Zr4MoC5 [R-3m], interstitial S
functional: r²SCAN
remark: with one C atom pushed out of its site, with the framework broken
S binding energy (one added atom): -0.22 eV

LaPd2Al10 [Fmmm], interstitial S
functional: r²SCAN
S binding energy (one added atom): 0.46 eV
ΔV_rel(S_i): 21.2 Å³
total magnetic moment of the cell with one extra S atom relative to the pristine cell: 0.00 Bohr magnetons

HfTa2N [P4/nmm], point defect S_i
functional: r²SCAN
remark: with one N atom pushed out of its site, sensitive to the k-mesh, with the framework broken
S binding energy (one added atom): 0.99 eV

Zr5N2 [C2/c], point defect S_i
functional: r²SCAN
S binding energy (one added atom): 2.45 eV
ΔV_rel(S_i): 12.0 Å³
total magnetic moment of the cell with one extra S atom relative to the pristine cell: 0.00 Bohr magnetons

Fe5Al [C2/m], interstitial S
functional: r²SCAN
S binding energy (one added atom): -1.54 eV
ΔV_rel(S_i): 18.9 Å³
total magnetic moment of the cell with one extra S atom relative to the pristine cell: 0.09 Bohr magnetons

Zr4CuN2 [Cmcm], point defect S_i
functional: r²SCAN
remark: with one N atom pushed out of its site, with the framework broken
S binding energy (one added atom): 0.57 eV

BaCu8P4 [I4/m], point defect S_i
functional: r²SCAN
S binding energy (one added atom): -1.10 eV
ΔV_rel(S_i): 24.9 Å³
total magnetic moment of the cell with one extra S atom relative to the pristine cell: 0.00 Bohr magnetons

TiW3 [Fm-3m], interstitial S
functional: r²SCAN
S binding energy (one added atom): -1.94 eV
ΔV_rel(S_i): 18.1 Å³
total magnetic moment of the cell with one extra S atom relative to the pristine cell: 0.00 Bohr magnetons

Pd9GaSn2 [I4mm], point defect S_i
functional: r²SCAN
remark: with the framework broken
S binding energy (one added atom): -1.33 eV

Ca4Pd3Cu [Pmm2], point defect S_i
functional: r²SCAN
remark: with one Cu atom pushed out of its site, with the framework broken
S binding energy (one added atom): 2.27 eV

BaSiO3 [P212121], interstitial S
functional: r²SCAN
S binding energy (one added atom): -2.13 eV
ΔV_rel(S_i): 28.4 Å³
total magnetic moment of the cell with one extra S atom relative to the pristine cell: 0.00 Bohr magnetons

GaTi3N2 [P6_3/mmc], point defect S_i
functional: r²SCAN
S binding energy (one added atom): -1.85 eV
ΔV_rel(S_i): 7.7 Å³
total magnetic moment of the cell with one extra S atom relative to the pristine cell: 0.00 Bohr magnetons

Y2HfN3 [Immm], interstitial S
functional: r²SCAN
remark: with one N atom pushed out of its site, with the framework broken
S binding energy (one added atom): -3.05 eV

Zr3Cu3O [Fd-3m], point defect S_i
functional: r²SCAN
remark: with a doubt in its output
S binding energy (one added atom): 1.37 eV

ordered In0.875Al0.125P [F-43m], point defect S_i
functional: r²SCAN
S binding energy (one added atom): -0.68 eV
ΔV_rel(S_i): 22.2 Å³
total magnetic moment of the cell with one extra S atom relative to the pristine cell: 0.00 Bohr magnetons

HfNb2C2 [Immm], point defect S_i
functional: r²SCAN
S binding energy (one added atom): 1.64 eV
ΔV_rel(S_i): 9.0 Å³
total magnetic moment of the cell with one extra S atom relative to the pristine cell: 0.00 Bohr magnetons

Zr2Ti2GaC3 [P6_3/mmc], point defect S_i
functional: r²SCAN
remark: with one Ga atom pushed out of its site, with the framework broken
S binding energy (one added atom): 1.24 eV

α-Ta5Si3 [I4/mcm], point defect S_i
functional: r²SCAN
S binding energy (one added atom): -3.28 eV
ΔV_rel(S_i): 19.9 Å³
total magnetic moment of the cell with one extra S atom relative to the pristine cell: 0.00 Bohr magnetons

Sc4HfN4 [R-3m], point defect S_i
functional: r²SCAN
S binding energy (one added atom): 3.97 eV
ΔV_rel(S_i): 12.2 Å³
total magnetic moment of the cell with one extra S atom relative to the pristine cell: 0.00 Bohr magnetons

Hf4SiN3 [P6_3/mmc], point defect S_i
functional: r²SCAN
remark: with the framework broken
S binding energy (one added atom): 0.64 eV

Ni2Pt3 [P-1], point defect S_i
functional: r²SCAN
S binding energy (one added atom): -1.59 eV
ΔV_rel(S_i): 15.3 Å³
total magnetic moment of the cell with one extra S atom relative to the pristine cell: -2.88 Bohr magnetons

Ta2V3C4 [C2/m], point defect S_i
functional: r²SCAN
S binding energy (one added atom): -1.45 eV
ΔV_rel(S_i): 16.4 Å³
total magnetic moment of the cell with one extra S atom relative to the pristine cell: 0.00 Bohr magnetons

La4Ni3Rh [Pmm2], point defect S_i
functional: r²SCAN
S binding energy (one added atom): 2.68 eV
ΔV_rel(S_i): 32.0 Å³
total magnetic moment of the cell with one extra S atom relative to the pristine cell: 0.00 Bohr magnetons

GaGe2Sb [I-42d], interstitial S
functional: r2SCAN+rVV10
remark: with the framework broken
S binding energy (one added atom): -0.73 eV

miassite (Rh17S15), point defect S_i
functional: r²SCAN
S binding energy (one added atom): -0.36 eV
ΔV_rel(S_i): 13.2 Å³
total magnetic moment of the cell with one extra S atom relative to the pristine cell: 0.00 Bohr magnetons

Sc2O3 [R-3c], point defect S_i
functional: r²SCAN
S binding energy (one added atom): -4.45 eV
ΔV_rel(S_i): 13.3 Å³
total magnetic moment of the cell with one extra S atom relative to the pristine cell: 0.00 Bohr magnetons

AlZr4N3 [P6_3/mmc], point defect S_i
functional: r²SCAN
S binding energy (one added atom): 0.37 eV
ΔV_rel(S_i): 12.7 Å³
total magnetic moment of the cell with one extra S atom relative to the pristine cell: 0.00 Bohr magnetons

V2GaC [P63/mmc], interstitial S
functional: r²SCAN
S binding energy (one added atom): -2.61 eV
ΔV_rel(S_i): 19.6 Å³
total magnetic moment of the cell with one extra S atom relative to the pristine cell: 0.00 Bohr magnetons

Mn2Fe7 [P-3m1], interstitial S
functional: r²SCAN
S binding energy (one added atom): -0.64 eV
ΔV_rel(S_i): 13.9 Å³
total magnetic moment of the cell with one extra S atom relative to the pristine cell: -1.13 Bohr magnetons

ordered Cd0.25Zn0.75Te [P-43m], point defect S_i
functional: r2SCAN+rVV10
S binding energy (one added atom): -1.14 eV
ΔV_rel(S_i): 22.7 Å³
total magnetic moment of the cell with one extra S atom relative to the pristine cell: 0.00 Bohr magnetons

BiIn2Te3 [Immm], point defect S_i
functional: r2SCAN+rVV10
S binding energy (one added atom): -0.89 eV
ΔV_rel(S_i): 37.1 Å³
total magnetic moment of the cell with one extra S atom relative to the pristine cell: 0.00 Bohr magnetons

VMoC [P3m1], point defect S_i
functional: r²SCAN
remark: with the framework broken
S binding energy (one added atom): -0.81 eV